Calculated properties

Calculations on Li2ZnGeS2Se2 (C2) with PBEsol yield an elastic Debye temperature of 267.7 K.